DFT results

crystal & case & functional & remark & result \\
\hline
H loss from cyclo[CCHCHCHCH]* to the surface, giving cyclo[CCCHCHCH]* + H*, on Ru(10-11) & - & rev-vdW-DF2 & not checked against measurements & reaction energy for separately adsorbed reactants and products -0.11 eV \\
the reaction TaNI* → TaN* + I* on N-terminated ε-TaN(10-11) & - & RPBE//rev-vdW-DF2 & this method puts whole depositions too far uphill & reaction energy for separately adsorbed reactants and products 0.12 eV \\
reaction AlH2(Cp)* → AlH(Cp)* + H* on Al-terminated θ-CuAl2(001) & - & RPBE//rev-vdW-DF2 & this method puts whole depositions too far uphill & reaction energy for separately adsorbed reactants and products 0.07 eV \\
Al(CH3CH(CH2)CH3)Cp* → Al(CH3CH(CH2)CH3)* + Cp* on Al/Rh-terminated RhAl(110) (* = adsorbed) & - & rev-vdW-DF2 & this method puts whole depositions too far uphill & reaction energy for separately adsorbed reactants and products -0.03 eV \\
reaction Al(N(CH3)2)2(Me-amd)* → Al(N(CH3)2)2* + Me-amd* on Al-terminated RuAl(100) & Me-amd: N,N'-dimethylacetamidinate & RPBE//rev-vdW-DF2 & this method puts whole depositions too far uphill & reaction energy for separately adsorbed reactants and products -0.64 eV \\
amorphous Si3N4 with 4.3 NH2 and 4.3 NH per nm² & reaction N-H* + WF6 → N-WF5* + HF, 1.16 nm² cell & rev-vdW-DF2//r2SCAN+rVV10 & not checked against measurements; its edge-sharing tetrahedra may be unusually reactive; one patch of a glass that a learned potential made; the slab has a lower form & reaction energy from the separated reactants to the adsorbed products -0.39 eV; ΔE_r for non-interacting reactants going to non-interacting products -0.11 eV; desorption energy of the gaseous by-product 0.28 eV \\
CH2C* dissociation into CHC* and H* on the Si-terminated C49-TiSi2(021) surface (a < c < b) & - & RPBE//rev-vdW-DF2 & not checked against measurements & reaction energy for separately adsorbed reactants and products 0.21 eV \\
N2(ads) → 2 N(ads) on Cu(111) & - & optB88-vdW//rev-vdW-DF2 & not checked against measurements & reaction energy for separately adsorbed reactants and products 2.74 eV \\
amorphous HfO2 with 6.7 OH per nm² & reaction Ru(chd)(CO)3 → Ru(chd)(CO)2* + CO (Ru(chd)(CO)3 = tricarbonyl(1,3-cyclohexadiene)ruthenium), 1.19 nm² cell & r2SCAN+rVV10 & not checked against measurements; one patch of a glass that a learned potential made & reaction energy from the separated reactants to the adsorbed products 0.12 eV; ΔE_r for non-interacting reactants going to non-interacting products 0.27 eV; desorption energy of the gaseous by-product 0.14 eV \\
SiCl3F* → SiCl2F* + Cl* on Co/Si-terminated CoSi(100) & - & RPBE//rev-vdW-DF2 & not checked against measurements & reaction energy for separately adsorbed reactants and products -0.96 eV \\
amorphous Al2O3 with 7.2×10¹⁴ OH/cm² & reaction O-H* + MoCl5 → O-MoCl4* + HCl at a full inhibitor layer of ethanol (bound by EtOH + OH* → C2H5O* + H2O; 5.4 per nm²), 1.11 nm² of surface per supercell & optB88-vdW//r2SCAN+rVV10 & not checked against measurements; one patch of a glass that a learned potential made; the slab has a lower form & ΔE_r for non-interacting reactants going to non-interacting products -0.32 eV \\
Cu2O(100) with 5.6 bridging OH/nm² (model of native copper oxide) & reaction O-H* + CoCp2 → O-Co(C5H5)* + CpH (CoCp2 = bis(cyclopentadienyl)cobalt), 1.43 nm² of surface per supercell & rev-vdW-DF2//r2SCAN+rVV10 & not checked against measurements & reaction energy from the separated reactants to the adsorbed products 0.12 eV \\